Simulation summary

compound  case  method  remark  result
the aqueous cleavage of the Si-H bond of SiF3-H by HF2⁻ with NH4⁺  3 further explicit waters, etchant at 1 mol/L, its parts already together, associative path  ωB97M-V/SMD//B3LYP-D4  this method missed its lab check  electronic energy of the fourth transition state relative to the separated reactants (Si-F forms and H transfer) -60.1 kJ/mol; electronic energy change from the separate reactants to the fourth intermediate (adduct) -88.7 kJ/mol; electronic energy of the fifth transition state relative to the separated reactants (Si-H breaks and H transfer) -56.1 kJ/mol; ΔE<sub>elec</sub> of the product complex vs. separated reactants -176.5 kJ/mol
Si-N bond breaking by acid hydrolysis (H<sub>3</sub>O⁺ in water, Si3N4 cluster model SiF<sub>3</sub>-NHSiH<sub>3</sub>)  6 extra explicit H2O, [etchant] = 1 M, associative pathway  ωB97M-V/SMD//B3LYP-D4  this method missed its lab check; no saddle was found, so a constrained structure stands in for it  E<sub>elec</sub> rel. to isolated reactants (TS4, Si-N breaking) -46.9 kJ/mol